Task: estimate the GFN1-xTB (tight binding) result for Al5PAs3Sb (space group R3m) (remark: without LO-TO splitting).
Answer: top optical phonon 416 cm⁻¹

Task: estimate the SevenNet-l3i5+D3(BJ) (machine-learned potential) result for AgBiOSe (space group P4/nmm) (under biaxial strain of -3% in the (110) plane) (remark: without LO-TO splitting).
Answer: top optical phonon 474 cm⁻¹